Computed values

Within r²SCAN, a neutral yttrium vacancy defect in Ga₇PdY₂ (P4̄m2) (30-atom supercell) is found to have a mean outward shift of the defect site's first shell of neighbours of -0.007 Å and a largest shift of a host atom of 0.118 Å.